Calculations on a Zn atom (bonded to 4 O; 3.27 Å from the defect) at interstitial H (charge -1; as H on metal; nearest metals Zn at 1.6 Å, Zn at 1.8 Å, Zn at 3.3 Å, Ga at 3.4 Å and Ga at 3.7 Å) in amorphous InGaZnO$_{4}$ with a low mass density of 5.24 g cm⁻³ with HSE06 on r²SCAN geometries (remark: such values missed their lab check; a learned potential made the glass; usually not the lowest form at this charge) yield a C_Q(⁶⁷Zn) of 32.5 MHz.